Calculated properties

Crystal; Space group; System; Method; Remark; Result
CsFeTiF₆; Imma, No. 74; -; PBE+U; -; magnetic moment 0.56 μB/atom
Ir₂TlPb₂; P-3m1, No. 164; +2.4% uniaxial strain along [0001], other dimensions held; r2SCAN; doubtful: it includes the strain energy of another functional's geometry; ΔE vs. the undeformed cell -0.777 meV/atom
CdHgSe₂; P3m1, No. 156; -3% biaxial strain in the (11-20) plane; Stillinger-Weber (force field); -; volume 27.0 Å³ per atom
NbMnN; I-4m2; -; PBE; -; magnetic moment 0.87 μB/atom
SnZnO2; P-6m2; -; r2SCAN; -; formation energy per atom -0.91 eV per atom
Ge₃C; P3m1, No. 156; +2.25% shear strain between [11-20] and [1-100]; GFN1-xTB (tight binding); -; "near-Fermi-level density of states (DOS, window half-width ≈ 0.2 eV) 0.109 states/eV per atom; ΔE vs. the undeformed cell 0.918 meV/atom; τ 0.682 GPa"
Al₃FeCo₂Ni₂; I4mm, No. 107; +1.6% uniaxial strain along [100]; PBE; -; "near-Fermi-level density of states (DOS, window half-width ≈ 0.2 eV) 0.503 states/eV per atom; electron spin polarization in an energy window around E_F -13.11 %; highest spin moment of any atom 2.776 Bohr magnetons"
ScInYN₃; C2/m, No. 12; -; PET-OMat-S (machine-learned potential); without LO-TO splitting; highest optical phonon frequency at Γ 597 cm-1